{"compound": "As2Br3Ca2PSi2", "space_group": "Cm, No. 8", "method": "PET-OMat-S (machine-learned potential)", "remark": "doubtful: the cell and its end members may not have kept one structure", "formation energy referenced to the Cm phases of Ca2Si2As3Br3 and Ca2Si2P3Br3 [meV atom⁻¹]": -0.595}